{"compound": "zincite (zinc oxide)", "system": "point defect Se_O, charge +1, spin 1/2, about C1 symmetry, nucleus: Se with 4 Zn at 2.38 to 2.49 Å, part of the defect and with the most spin", "method": "HSE", "remark": "the isotropic part lacks core polarization; in a test radical the isotropic part was over 25% off the all-electron value", "⁷⁷Se isotropic hyperfine constant a_iso [MHz]": -55.7, "axial part b of the ⁷⁷Se hyperfine interaction (A∥ = a_iso + 2b) [MHz]": 300}